- Mg2ZnO3 (P4_2/mmc), In_Zn center, 1 in 4: r2SCAN meta-GGA (remark: doubtful) net spin magnetic moment per cell 0.155 Bohr magnetons, largest local spin magnetic moment μ_spin 0.011 Bohr magnetons